DFT results

- Nb2S6W (P-6m2): BEEF-vdW electronic density of states near the Fermi level (within about 0.2 eV) 0.629 states/eV per atom